{"formula": "h-BN", "case": "N_{B}–N_{B} complex, at the measured lattice, charge 0", "xc": "r²SCAN", "mean Bader charge on 4 B atoms at 3.3 Å from the defect centre [e]": 2.21, "QTAIM charge of a single N atom 3.3 Å away from the defect centre [e]": -2.21, "mean Bader charge on 2 B atoms at 3.7 Å from the defect centre [e]": 2.21}